DFT results

When a neutral Cu vacancy in SrPd3CuB in P6/mmm (36-atom cell) is calculated with PBEsol, the density of states within about 0.4 eV of the Fermi level is 0.288 states/eV per atom.

We ran r²SCAN on WPd2Pt in No. 69 and found that its density of states within about 0.4 eV of the Fermi level is 0.542 states/eV per atom and its energy of mixing from WPd3 and WPt3 in the I4/mmm structure is -24.76 meV/atom.

We ran r²SCAN+D3(BJ) on a neutral Ta monovacancy in TiHfTaSe6 in No. 1 (36-atom cell) and found that its density of states within about 0.4 eV of the Fermi level is 0.240 states/eV per atom.

When Ta substituting for Ca in Ca2RhAl3 in No. 166 (1 in 8) is calculated with BEEF-vdW, the density of states within about 0.4 eV of the Fermi level is 0.570 states/eV per atom.

We ran r²SCAN on Mg2NiCu3 in No. 166 and found that its density of states within about 0.4 eV of the Fermi level is 0.387 states/eV per atom.

When a neutral Au vacancy in Au2In6Sn in P-3m1 (36-atom cell) is calculated with BEEF-vdW, the density of states within about 0.4 eV of the Fermi level is 0.377 states/eV per atom.

When O substituting for N in Ba2RhAgN in P4/mmm (1 in 6) is calculated with PBEsol, the density of states within about 0.4 eV of the Fermi level is 0.401 states/eV per atom.

When Cd substituting for Au (5-fold site) in LaAu3In4 in P4/mmm (1 in 12) is calculated with r²SCAN, the density of states within about 0.4 eV of the Fermi level is 0.405 states/eV per atom.

When In substituting for Mg in MgLaSn in No. 194 (1 in 12) is calculated with LDA, the density of states within about 0.4 eV of the Fermi level is 0.511 states/eV per atom.

We ran r²SCAN on Al substituting for In in HfRuRhIn in F-43m (1 in 8) and found that its density of states within about 0.4 eV of the Fermi level is 0.168 states/eV per atom.

When a neutral Ni-on-Y antisite defect (site 1 of 2) in YNiP in No. 194 (36-atom cell) is calculated with PBEsol (remark: doubtful: the average over energy may be far from the value at the Fermi level itself, and can even change the other way), the density of states within about 0.4 eV of the Fermi level is 0.510 states/eV per atom.

We ran OFR2 on Sc substituting for Ca in 6R-CaSi2 in R-3m (1 in 8) and found that its density of states within about 0.4 eV of the Fermi level is 0.261 states/eV per atom.

When La4AlInO in No. 107 is calculated with AM05, the density of states within about 0.4 eV of the Fermi level is 0.992 states/eV per atom.

When a neutral Zn-on-Sb antisite defect in Sc6ZnSb2 in No. 189 (27-atom cell) is calculated with MS-B86bl, the density of states within about 0.4 eV of the Fermi level is 1.268 states/eV per atom.

When Cu substituting for Au in Mg2RhAu in No. 123 (1 in 8) is calculated with HSE12s, the density of states within about 0.4 eV of the Fermi level is 0.239 states/eV per atom.

When Cd substituting for Ga in Ba2Pt5Ga4 in No. 69 (1 in 12) is calculated with PBEsol, the density of states within about 0.4 eV of the Fermi level is 0.368 states/eV per atom.

When Ta substituting for V in Mg2VRh5B2 in P4/mbm (1 in 4) is calculated with HSE03, the density of states within about 0.4 eV of the Fermi level is 0.248 states/eV per atom, the spin polarisation near the Fermi level is 10.81 %, the net spin moment of the cell is 4.343 μB and the largest spin moment on one atom is 1.861 μB.

When Lu substituting for Y in YFe2Ga2C in No. 123 (1 in 4) is calculated with OFR2, the density of states within about 0.4 eV of the Fermi level is 0.605 states/eV per atom.

When beta-Hg is calculated with PBEsol (remark: doubtful), the density of states within about 0.4 eV of the Fermi level is 0.209 states/eV per atom.

We ran PBEsol on W substituting for Mo in ZrNbMo in No. 74 (25% W) and found that its density of states within about 0.4 eV of the Fermi level is 1.044 states/eV per atom.

When a neutral Ba vacancy in Ba2Pd6BSb in C2/m (30-atom cell) is calculated with r²SCAN+SOC, the density of states within about 0.4 eV of the Fermi level is 0.474 states/eV per atom.

We ran HSE06 on Sn substituting for Pd in B20 PdAl (1 in 32) and found that its density of states within about 0.4 eV of the Fermi level is 0.122 states/eV per atom.

We ran GAM on Mn substituting for Co (site 3 of 6) in Co6NiCu5 in No. 6 (1 in 12) and found that its density of states within about 0.4 eV of the Fermi level is 1.007 states/eV per atom, its spin polarisation near the Fermi level is -70.57 %, its net spin moment of the cell is 24.56 μB and its largest spin moment on one atom is 3.534 μB.

When MnPdTe4 in No. 10 is calculated with r²SCAN, the density of states within about 0.4 eV of the Fermi level is 0.451 states/eV per atom, the spin polarisation near the Fermi level is 7.43 % and the largest spin moment on one atom is 3.340 μB.